Calculated properties

According to r²SCAN, substitutional Ru on a Si site at the C54 TiSi₂(001)/Si-terminated 3C-SiC(111) coincidence interface (substituting on the most compressed Si site, one solute atom per 0.59 nm², matched at 3:7 surface cells, rotated by 10.7°, SiC strained by 1.6% and 1%, with a the shortest axis and c the longest) (remark: not checked against measurements; an idealized interface, with no sites tried inside the SiC) has a bulk-to-segregation-site energy difference for the solute, substitutional in bulk TiSi₂ as reference (negative = exothermic segregation) of -1.87 eV. At the PBEsol level, W substituting for Si at the coincidence interface of C54 TiSi₂(001) with Ru(0001) (one solute per 0.79 nm² of interface, 1:3 commensurate surface cells, twist angle 29.9°, in-plane strains of 2% and 1.4% in Ru, axes chosen so that a < b < c) (remark: not checked against measurements; an idealized interface, with no sites tried inside the Ru) shows a segregation energy at the most stable site, relative to a substitutional site in bulk TiSi₂ (negative = favorable segregation) of -0.73 eV.